Simulation summary

r2SCAN predicts that HfO2, polar orthorhombic phase (Pca21) (stress-free, lowest unconstrained path found for polarization reversal in 32 formula units) (remark: not checked against measurements) has a ferroelectric switching barrier of 65.4 meV per formula unit.